ZrGeO4 in #119, (100) surface, 7.6 Å thick by rigid-ion Morse (force field) => γ_surf 1.78 J/m2
CsSrBr3 in #62, (100) surface, 4.2 Å thick by PBE+D4 (remark: doubtful: it includes the strain energy of another functional's geometry) => γ_surf 0.28 J/m2
NaPb3 in #221, (111) surface, 16.8 Å thick by PBEsol => γ_surf 0.42 J/m2
NiAs-type CrSb, (10-10) surface, 13.7 Å thick by PBEsol => γ_surf 1.17 J/m2
Ti2SiGe in #12, (010) surface, 7.3 Å thick by r2SCAN+SOC (remark: doubtful: it includes the strain energy of another functional's geometry) => γ_surf 1.69 J/m2
half-Heusler ScAuSn in F-43m, (110) surface, 11.5 Å film by r2SCAN (remark: doubtful: it includes the strain energy of another functional's geometry) => γ_surf 1.44 J/m2
Si2CGe in #156, (11-20) surface, 10.3 Å thick by LDA (remark: doubtful: it includes the strain energy of another functional's geometry) => γ_surf 0.35 J/m2
Ga2AlAs2Sb in #156, (11-20) surface, 6.2 Å thick by LDA (remark: doubtful: it includes the strain energy of another functional's geometry) => γ_surf 0.77 J/m2
D024 TiPd3 in #194, (0001) surface, 4.5 Å thick by PET-OMat-S (machine-learned potential) => γ_surf 1.48 J/m2
Ge2BiSbTe5 in #8, (010) surface, 12.1 Å thick by LAK (remark: doubtful: it includes the strain energy of another functional's geometry) => γ_surf 0.08 J/m2
Pt2Si3 in P63/mmc, (0001) surface, 12.0 Å film by rSCAN (remark: doubtful: it includes the strain energy of another functional's geometry) => γ_surf 1.22 J/m2
Ni4GeSi in Pmn21, (010) surface, 10.0 Å film by BLYP (remark: doubtful: it includes the strain energy of another functional's geometry) => γ_surf 1.12 J/m2
wurtzite AlAs in #186, (11-20) surface, 12.1 Å thick by PET-OMat-S (machine-learned potential) => γ_surf 0.63 J/m2
MoGeSi in #31, (100) surface, 8.4 Å thick by PBE (remark: doubtful: it includes the strain energy of another functional's geometry) => γ_surf 1.97 J/m2
rutile GeO2 in #136, (001) surface, 8.7 Å thick by PBEsol (remark: doubtful: it includes the strain energy of another functional's geometry) => γ_surf 2.20 J/m2
C54 TiGe2, (100) surface, 6.2 Å thick by PBE+rVV10L (remark: doubtful: it includes the strain energy of another functional's geometry) => γ_surf 1.78 J/m2